First-principles data

C26H36N2O2 [P-1] by r2SCAN+rVV10 → second-order elastic constant C44 10.3 GPa, second-order elastic constant C55 8.8 GPa, second-order elastic constant C66 5.1 GPa, second-order elastic constant C14 -2.6 GPa, second-order elastic constant C15 -0.6 GPa, second-order elastic constant C16 -1.8 GPa